{"formula": "Nb3N (niobium nitride)", "sg": "No. 62", "xc": "r²SCAN", "Nb-4d N(E_F) per eV per Nb atom": 0.35, "N-2p N(E_F) per eV per N atom": 0.032}